DFT results

* HfZrTi$_{2}$O$_{8}$ (C2/m): LAK m$_{h}$* (harmonic average over directions) 1.977 mₑ
* wurtzite BeO (P6$_{3}$mc): PBE+D3 (remark: without LO-TO splitting) top zone-centre optical mode 872 1/cm; vs expt.: highest zone-centre phonon 1097 cm⁻¹ (bromellite, Raman)
* Ba$_{2}$ZrTiO$_{6}$ (P4/mmm), at 4 GPa: DFT-PBEsol relative change in volume ΔV/V$_{0}$ -2.234 %
* Ti$_{7}$NiSi$_{8}$ (Cm), +1.6% biaxial strain in the (100) plane, other dimensions held: DFT-PBE theoretical band gap 0.0 eV
* CaMg$_{3}$H$_{8}$ (Immm): MACE-MPA-0 (machine-learned potential) V/N 11 A^3/atom
* YInGa$_{2}$O$_{6}$ (P$\bar{3}$m1): DFT (r2SCAN) formation energy from the elements -2.5 eV per atom
* Sb$_{2}$Se$_{3}$ (Pnma), +0.75% biaxial strain in the (100) plane: PBE+D3(BJ) theoretical minimum direct band gap 0.826 eV; vs expt.: unstrained Sb2Se3 (orthorhombic, Pnma): smallest direct gap 1.17 eV (298 K)
* Li$_{2}$SbNbO$_{6}$ (R$\bar{3}$): DFT-PBE volumetric mass density 4.981 g cm⁻³, ⟨d$_{NN}$⟩ 1.984 angstrom, cell parameter a 5.197 angstrom, lattice constant c 13.87 angstrom, mean Sb-site bond distance (CN = 6) 2.010 angstrom
* TaWMo$_{2}$S$_{8}$ (Pmm2), +1.6% uniaxial strain along [001]: rSCAN density of states N(E) averaged over approximately E$_{F}$ ± 0.4 eV 0.217 states/eV per atom
* ordered InP$_{0.5}$As$_{0.5}$ (P$\bar{4}$m2), at 2 GPa: DFT-PBE (remark: without LO-TO splitting) top zone-centre optical mode 296 1/cm
* Sn$_{5}$SiGe$_{6}$ (P3m1), +2% biaxial strain in the (11-20) plane: DFT-PBEsol average in-plane stress (tensile positive) 2.140 GPa
* Li$_{2}$InGa$_{2}$As (P3m1): DFT-PBE theoretical band gap 0.0 eV
* Cd$_{4}$MnSe$_{5}$ (R3m): MACE-MPA-0 (machine-learned potential) V/N 29 A^3/atom
* LiPdAl2 (Fm-3m): DFT (LDA) formation energy from the elements -0.7 eV per atom
* ordered AgCl$_{0.75}$Br$_{0.25}$ (P4/mmm): PW91 (remark: doubtful: it includes the strain energy of another functional's geometry) formation energy from the elements -0.5 eV per atom
* SnWO5 (Pm), +0.75% biaxial strain in the (001) plane: DFT-PBEsol cell parameter a 3.823 angstrom, b 3.806 angstrom, lattice constant c 6.744 angstrom, volumetric mass density 6.559 g cm⁻³, ⟨d$_{NN}$⟩ 1.899 angstrom, distance from tin to the closest atom in its first coordination shell 1.951 angstrom